Calculated properties

formula & system & theory & remark & result \\
\hline
gas-phase oxidative addition Rh(acac)(cod) + HI → RhH(acac)(cod)I & acac: acetylacetonate, cod: 1,5-cyclooctadiene & ωB97X-D3(BJ) & - & Hirshfeld charge of the rhodium atom in the product 0.41 e \\
insertion reaction RhCl(PF3)2 + SiF2 → Rh(SiClF2)(PF3)2 in the gas phase & - & ωB97X-D3(BJ) & the bond is only partly broken in the product & Hirshfeld charge of the rhodium atom in the product -0.03 e; Hirshfeld charge of the silicon atom in the product 0.36 e \\
insertion reaction RhCl(CO)2 + SiF2 → Rh(SiClF2)(CO)2 in the gas phase & - & ωB97X-D3(BJ) & - & Hirshfeld charge of the rhodium atom in the product 0.10 e; Hirshfeld charge of the silicon atom in the product 0.32 e \\
gas-phase oxidative addition RhCp(CO) + CH3CH2I → Rh(C2H5)CpI(CO) & - & ωB97X-D3(BJ) & - & Hirshfeld charge of the rhodium atom in the product 0.34 e \\
gas-phase oxidative-addition pathway from RhH(CO)3 + NH3 to RhH2(NH2)(CO)3 & - & ωB97X-D3(BJ) & - & Hirshfeld charge of the rhodium atom in the product 0.27 e \\
gas-phase oxidative-addition pathway from Rh(CH2CHCH2)(CO)2 + H2O to RhH(CH2CHCH2)(OH)(CO)2 & - & ωB97X-D3(BJ) & a species has a lower, rearranged form & Hirshfeld charge of the rhodium atom in the product 0.36 e \\
the gas-phase oxidative addition RhCl(CO)2 + CH3OH → RhH(CH3O)Cl(CO)2 & - & ωB97X-D3(BJ) & - & Hirshfeld charge of the rhodium atom in the product 0.40 e \\
insertion reaction RhH(CO)4 + SiH2 → Rh(SiH3)(CO)4 in the gas phase & - & ωB97X-D3(BJ) & - & Hirshfeld charge of the rhodium atom in the product 0.15 e; Hirshfeld charge of the silicon atom in the product 0.13 e \\
oxidative addition reaction Rh(acac)(CO) + SiH4 → RhH(SiH3)(acac)(CO) in the gas phase & acac: acetylacetonate & ωB97X-D3(BJ) & the bond is only partly broken in the product & Hirshfeld charge of the rhodium atom in the product 0.27 e \\
insertion reaction RhCl(CO)2 + SiH2 → Rh(SiH2Cl)(CO)2 in the gas phase & - & ωB97X-D3(BJ) & the bond is only partly broken in the product & Hirshfeld charge of the rhodium atom in the product 0.06 e; Hirshfeld charge of the silicon atom in the product 0.19 e \\
gas-phase CH3CH2I oxidative addition at the rhodium center of [Rh(acac)(CO)] affording [Rh(C2H5)(acac)I(CO)] & acac: acetylacetonate & ωB97X-D3(BJ) & - & Hirshfeld charge of the rhodium atom in the product 0.40 e \\
gas-phase oxidative-addition pathway from RhCl(CO) + CH3CH2I to Rh(C2H5)ClI(CO) & - & ωB97X-D3(BJ) & - & Hirshfeld charge of the rhodium atom in the product 0.36 e \\
the gas-phase oxidative addition Rh(C2H4)Cp + NH3 → RhH(C2H4)(NH2)Cp & - & ωB97X-D3(BJ) & - & Hirshfeld charge of the rhodium atom in the product 0.39 e \\
gas-phase oxidative addition Rh(C2H4)(acac) + SiH4 → RhH(C2H4)(SiH3)(acac) & acac: acetylacetonate & ωB97X-D3(BJ) & the bond is only partly broken in the product & Hirshfeld charge of the rhodium atom in the product 0.30 e \\